According to transition-state theory on HSE06-D3(BJ)//r2SCAN+rVV10, the etch step (*O)3SiF + HF(g) + H2O(g) → (*O)2SiF2 + *OH + H2O(g) (HF breaking the Si-O back bond, with H2O as the proton's relay) on low-cristobalite SiO2(101) surface with 4.9 F per 100 Å² (computational cell spanning 1.63 nm² in the surface plane) (remark: r2SCAN+rVV10 missed its lab check on barriers; a lower path may exist) has a log10 of the forward rate constant (s⁻¹) at 25 °C, starting from the adsorbed reactant of -5.6, a log10 of the forward rate constant (s⁻¹) at 250 °C, starting from the adsorbed reactant of 1.5 and a log10 of the forward rate constant (s⁻¹) at 600 °C, starting from the adsorbed reactant of 5.1.
At the r2SCAN+rVV10 level, epitaxial Pd strained to the in-plane lattice of Cu(100) (3 ML thick) shows a WF of 5.30 eV, a d_min(first layer–Cu_sub) of 2.64 angstrom, a Bader charge per atom in the first layer of -0.11 e, an abs(m_s) per atom in the topmost layer, Hirshfeld partitioning of 0.00 Bohr magnetons and a top-layer d-band centroid relative to the Fermi energy of -2.08 eV.
At the rev-vdW-DF2//r2SCAN+rVV10 level, WOCl4 on 2×1-reconstructed Si0.5Ge0.5(100) with both atoms of each dimer capped by one H (associative (non-dissociative) adsorption at 0.82 nm⁻²) (remark: not checked against measurements; the gap nearly closes, so it's sensitive to the cell and method; one random arrangement of the alloy) shows an electronic adsorption energy ΔE_ads, exothermic negative of -0.67 eV.
At the r2SCAN+rVV10 level, the polar Pca2₁ phase of HfO2 with 3.12 cat.% Gd and F on 1.56% of anion sites (stress-free, one Hf31GdO63F SQS, homogeneous ferroelectric reversal along the tetragonal-mediated path) shows an average displacement of the anions with respect to the cations of 0.569 angstrom and an average dynamical charge per anion along the switching path of -1.91 e.
At the CCSD(T)//ωB97X-D3(BJ) level, gaseous GaF (name: gallium monofluoride) (remark: not checked against measurements) shows an adiabatic ionisation potential (AIP) of 10.62 eV.
According to harmonic transition-state theory on RPBE//rev-vdW-DF2, Si* + WF6* → SiF* + WF5* on Si-terminated tetragonal WSi2(112) (remark: DFT didn't follow the whole path) has a log10(k_f/s⁻¹) at 200 °C, per site at unit coverages of 1.9, a log10(k_f/s⁻¹) at 300 °C, per site at unit coverages of 3.7 and a log10(k_f/s⁻¹) at 400 °C, per site at unit coverages of 5.0.
At the r2SCAN+rVV10 level, the etch step *In + *OH + HF(g) + H2O(g) → *In-F + H2O(g) + H2O(g) (HF turning OH into H2O, with H2O as the proton's relay, with its F going to In) on amorphous InGaZnO4 with 6.9 OH per nm² (1.16 nm² cell) (remark: one patch of a glass that a learned potential made; the saddle covers only a later part of the step; the surface is metastable, as it has a lower form) shows a TS Bader partial charge on the reacting In atom of 2.00 e, a TS Bader partial charge on the reacting Zn atom of 1.32 e and a TS Bader partial charge on the reacting F atom of -0.82 e.
According to hybrid DFT (HSE06), Ca2Cu in Pnma (r2SCAN structure, axes b < a < c) (remark: without dispersion, so weakly bound layers or chains may lie too far apart) has a Sharvin conductance per unit area through the (001) plane of 0.374 ×10¹⁵ S/m², a Sharvin conductance per unit area through the (100) plane of 0.395 ×10¹⁵ S/m², a Sharvin conductance per unit area through the (010) plane of 0.416 ×10¹⁵ S/m², a Sharvin conductance per unit area through the (110) plane of 0.425 ×10¹⁵ S/m², a Sharvin conductance per unit area through the (101) plane of 0.383 ×10¹⁵ S/m² and a Sharvin conductance per unit area through the (011) plane of 0.430 ×10¹⁵ S/m².
At the DFT (r2SCAN) level, a Zn atom (bonded to 4 O at 1.91 to 2.09 Å) in amorphous multicomponent oxide with In, Ga and Zn cations in a mole ratio of 3:1:2 (quenched sample no. 7, free of defects) (remark: such values missed their lab check; a learned potential made the glass; the sign means little, as η is near 1) shows a ⁶⁷Zn C_Q of 22.5 MHz and a η (EFG) of 1.
At the r2SCAN + Landauer transport level, Ta at the Σ5 (210)[001] symmetric tilt grain boundary in fcc Cu (substituting for Cu, 3.5 solute atoms per nm²) (remark: this method missed its lab check on pure metals' clean boundaries; may not be converged) shows a Δγ_GB (specific resistance change from the clean GB) of 0.534 fΩ m², a specific resistance of 0.676 fΩ m², an electron reflection coefficient R (mean) of 43.9 % and a Landauer conductance per unit area of 0.6496 ×10¹⁵ S/m².
According to r2SCAN+rVV10, a Cl atom (in Cl2Sn; bonded to Sn, and to 2 Ni of the surface) of reacted SnCl4 (split into Cl2Sn (on Ni and Si) and 2 × Cl (on Si)) on clean NiSi(010) slab (Miller indices referred to the Pnma cell with b shortest) (surface coverage 0.89 nm⁻²) (remark: the thin slab distorts; the surface is metastable, as it has a lower form; other products may be lower) has a bonded Cl–Sn distance of 2.68 angstrom, a closest Cl–Ni contact distance to the surface of 2.39 angstrom, a longest Cl–Ni(surf) bond length of 2.54 angstrom and a z − z(top heavy atom of the adsorbate-free surface) of 2.1 angstrom.
At the hybrid DFT (HSE06) level, Cd incorporated on the Al sublattice (Cd_Al) in wurtzite AlN in P6_3mc, no. 186 (lowest-energy configuration for each charge state) (remark: not checked against measurements) shows a relaxation volume of the defect with charge 0 of 10.0 Å³, a slope of the defect formation energy versus biaxial strain in the (001) plane (tensile positive) for charge state 0 of -246 meV/% and a ∂E_form/∂ε for [100] uniaxial loading with free lateral relaxation, tensile strain positive, charge 0 of -87 meV/%.
At the HSE06 on r2SCAN geometries level, an In atom (bonded to 6 O at 2.04 to 2.32 Å) in indium gallium oxide (amorphous, 1 In per 5 Ga) (quenched sample no. 2, free of defects) (remark: such values missed their lab check, which had only other elements; a learned potential made the glass) shows a ¹¹⁵In NQCC (C_Q) of 210 MHz.
According to RPBE, Sn 6-atom cluster on the bare (001) face of tetragonal W2N (β-Mo2N-type) (adsorption only, no surface reaction) (remark: the same calculation in r2SCAN+rVV10 missed its lab check; the surface is metastable, as it has a lower form) has an energy of the heaped or upright form less the flat-lying form of 0.04 eV.
According to ωB97M-V/C-PCM//B3LYP-D4, the aqueous cleavage of the Si-H bond of Si(SiH3)(CH3)(OH)-H (a cluster model of silicon with carbon) by HF2⁻ (3 further explicit waters, etchant at 1 mol/L, associative path) (remark: this method missed its lab check) has a ΔG_RC relative to isolated reactants (T = 25 °C) of 23.3 kJ mol⁻¹, a free energy of activation from the separated reactants to the first transition state at 25 °C (Si–F bond formation with 2 hydrogen transfers) of 60.8 kJ mol⁻¹, a free energy ΔG of the reaction intermediate referenced to infinitely separated reactants (adduct, 25 °C) of 39.1 kJ mol⁻¹, a ΔG‡ of TS2 (Si–H scission with H transfer, 25 °C) measured from the separated reactants of 64.9 kJ mol⁻¹ and a G(product complex) − G(separated reactants) at 25 °C of -70.1 kJ mol⁻¹.
According to transition-state theory on optB88-vdW//r2SCAN+rVV10 (no better than guessing on published processes), the initial uptake of bis(ethylcyclopentadienyl)ruthenium after the inhibitor aniline (100 Pa; a full layer wherever it stays) on bare Co(0001) versus methylated amorphous SiO2 (a model of SiOCH), with 2.8 Si-CH3 and 1.4 OH per nm² (precursor at 10 Pa) (remark: r2SCAN+rVV10 missed its lab check on sticking probabilities; first steps on ideal surfaces, not a film's selectivity; one patch of a glass that a learned potential made; the limits are for a further step that takes 1 s or no time; the slab may have a lower form; this approach missed its lab check on selectivity; uptake on Co(0001) may be too high; uptake on SiOCH is rough) has a lower limit of log10 of the uptake-rate ratio Co(0001)/SiOCH at 150 °C of 9.9 and an upper limit of log10 of the uptake rate on Co(0001) over that on SiOCH at 150 °C of 13.6.
According to B2GP-PLYP-D3(BJ)//ωB97X-D3(BJ), the gas-phase dissociative electron attachment e⁻ + Hf(iPr)Cl3 → Hf(iPr)Cl2⁻ + Cl (remark: not checked against measurements) has a thermochemical threshold E_th(0 K) of 4.49 eV.
According to DFT-PBEsol, rocksalt MgO with 4 Mg replaced by Be in a supercell of 16 formula units (one quasi-random cell, (001) film clamped to the lattice of TiN, space group P1, pseudocubic axes a ≤ b) (remark: the same calculation in PBEsol on the r2SCAN+rVV10 structure missed its lab check) has an electronic dielectric constant along a of 3.20, an ε_∞ (E ∥ b) of 3.21 and a cc component of the high-frequency dielectric tensor ε_∞ of 3.18.
According to r2SCAN+rVV10, tetrakis(ethylmethylamido)hafnium adsorbed on a full inhibitor layer of (dimethylamino)trimethylsilane (bound by SiMe3(NMe2) → SiC5H14N* + ½ H2; 2.0 per nm²), less one molecule per cell, on bare W(110) (1.48 nm² cell) (remark: not checked against measurements) has a molecular adsorption energy (negative if bound) of -2.15 eV.
At the ωB97X-D3(BJ) level, gaseous ClO3 (name: chlorine trioxide) shows a Hirshfeld charge on Cl of 0.62 e, a Hirshfeld charge on each O atom of -0.21 e, a Cl Hirshfeld spin population of 0.31 and a Hirshfeld spin population per O atom of 0.23.
According to PBEsol + Landauer transport, the Σ3 (7 7 -11)/(-5 -5 13)[1-10] asymmetric tilt grain boundary in fcc Ir (remark: the same calculation in r2SCAN missed its lab check) has a specific resistance of 0.628 fΩ m², a ⟨R⟩ for electrons impinging from the (7 7 -11) grain of 54.8 %, a ⟨R⟩ for electrons impinging from the (-5 -5 13) grain of 56.5 % and a Landauer conductance per unit area of 0.8870 ×10¹⁵ S/m².
According to scalar-relativistic PBE0, a neutral F atom interacting with a neutral Hf atom in vacuum (ΔE = E_pair − ΣE_atom, lowest electronic state identified) (remark: not checked against measurements) has an interatomic potential energy U(r) at r = 0.2 Å of 10149.9 eV, an interatomic potential energy U(r) at r = 0.25 Å of 6206.6 eV, an interatomic potential energy U(r) at r = 0.3 Å of 4016.3 eV, an interatomic potential energy U(r) at r = 0.35 Å of 2668.7 eV, an interatomic potential energy U(r) at r = 0.4 Å of 1830.2 eV and an interatomic potential energy U(r) at r = 0.45 Å of 1295.8 eV.
According to scalar-relativistic r2SCAN, a neutral As atom interacting with a neutral Os atom in vacuum (most stable electronic state found) has a ΔE from the lowest to the next-lowest electronic configuration found at R = 1.4 Å of 0.23 eV, a ΔE from the lowest to the next-lowest electronic configuration found at R = 1.5 Å of 0.68 eV, a ΔE from the lowest to the next-lowest electronic configuration found at R = 1.8 Å of 0.93 eV and a ΔE from the lowest to the next-lowest electronic configuration found at R = 2 Å of 0.49 eV.
At the DFT-PBEsol level, La3TiBi5 in P63/mcm (r2SCAN structure) (remark: without dispersion, so weakly bound layers or chains may lie too far apart) shows an average Fermi velocity of 6.20 ×10⁵ m/s.
At the r2SCAN + harmonic transition-state theory level, a regular O atom near the interface of amorphous Al2O3 on ZnO(11-20) (2.3 Å into the amorphous Al2O3 from interface 2, total charge +1, reaction: O-H → H on another O, sought towards the channel's middle) (remark: one path at one site in one model; an end point may not be fully relaxed; only H's modes are counted, with one too many at the saddle; no tunnelling; not checked against measurements) shows a k_f,H/k_f,D at 125 °C of 1.1, a k_f,H/k_f,D at 400 °C of 1.1, a k_H/k_D for the reverse reaction at 125 °C of 1.2 and a k_H/k_D for the reverse reaction at 400 °C of 1.1.
At the r2SCAN-D4//ωB97X-D3(BJ) level, the gas-phase ion-pair formation e⁻ + CH2=NH → H2CN⁺ (rearranged) + H⁻ + e⁻ (parent molecule: methanimine) (remark: not checked against measurements) shows a thermochemical threshold E_th(0 K) of 10.50 eV.
At the r2SCAN with a full core hole level, an O atom (neighbours Zn at 1.94 Å (which has 4 O), Zn at 2.05 Å (4 O), In at 2.15 Å (6 O), In at 2.21 Å (5 O)) in amorphous multicomponent oxide with In, Ga and Zn cations in a mole ratio of 2:1:2 (no defects, quench #4, broadening = 1 eV, energy calibrated to expt. ZnO peak) (remark: such values missed their lab check; a learned potential made the glass) shows an O K-edge onset energy (σ = 0.25 Mb) of 531.76 eV, a centre of gravity of the oxygen K-edge X-ray absorption spectrum over 528–548 eV of 538.45 eV, a location of the 1st of 2 maxima in the O K-edge absorption cross-section of 533.4 eV and a position of the 2nd of 2 oxygen K-edge absorption peaks of 536.2 eV.
According to scalar-relativistic MP2, a neutral Sc atom interacting with a neutral Ag atom in vacuum (lowest state found, head-on (180° c.m. scattering), c.m. energies) (remark: not checked against measurements) has a r_min at 1000 eV of 0.596 angstrom and a r_min at 3000 eV of 0.408 angstrom.
According to scalar-relativistic r2SCAN, a neutral He atom interacting with a neutral Ir atom in vacuum (most stable electronic state found) has a highest occupied orbital eigenvalue ε_H at 1.4 Å of -5.18 eV, a highest occupied orbital eigenvalue ε_H at 1.5 Å of -5.10 eV, a highest occupied orbital eigenvalue ε_H at 1.6 Å of -5.09 eV, a highest occupied orbital eigenvalue ε_H at 1.8 Å of -4.93 eV, a highest occupied orbital eigenvalue ε_H at 2 Å of -4.84 eV and a highest occupied orbital eigenvalue ε_H at 2.2 Å of -5.21 eV.
At the ωB97M-V/SMD//B3LYP-D4 with no outer waters level, the aqueous conversion of [Ta(O2)(OH)3(H2O)2] (distorted pentagonal bipyramidal, singlet, ligand bound by 2 O) to [Ta(O2)(OH)3(H2O)] (octahedral, singlet, ligand bound by 2 O) (balanced by liquid water; ligand, in any protonation state: peroxide) (remark: not checked against measurements) shows a standard Gibbs energy difference (products − reactants) at 25 °C of 9.9 kJ mol⁻¹.
At the optB88-vdW//r2SCAN+rVV10 level, the reaction [C2H3O2]* + Ru(EtCp)2 → EtCp* + [C2H3O2]Ru(EtCp)* (Ru(EtCp)2 = bis(ethylcyclopentadienyl)ruthenium) at a full inhibitor layer of acetic acid (bound by AcOH + OH* → C2H3O2* + H2O; 5.7 per nm²) on wz-CoO(0001) with 5.7 bridging OH nm⁻², as a model of the native oxide on cobalt (cell footprint 1.40 nm²) (remark: not checked against measurements; from a constrained structure, not a true saddle; this method nearly closes the oxide's gap) shows a transition-state energy relative to the separated reactants of 3.50 eV and an activation energy E_a referenced to the adsorbed state of 4.33 eV.
According to ωB97X-D3(BJ), gaseous Mn(EtCp)⁺ (sextet, cation of: (ethylcyclopentadienyl)manganese) has a Hirshfeld charge on Mn of 0.70 e, a total Hirshfeld charge of the C2H5C5H4 fragment of 0.30 e, a Mn Hirshfeld spin population of 4.59 and a Hirshfeld spin population on the ethylcyclopentadienyl ligand of 0.41.